| crystal | symmetry | system | theory | result |
|---|---|---|---|---|
| MnCo5Pt4 | Cmcm | (001) surface, slab: large | RPBE | DFT-RPBE adsorption energy E_ads of O 0.48 eV |
| Fe2PN3 (3 1 0) surface | Cmc2_1, No. 36 | - | RPBE | DFT-RPBE adsorption energy E_ads of O -0.42 eV; CO adsorption energy (RPBE) -0.90 eV; RPBE adsorption energy of O relative to that of CO 0.49 eV |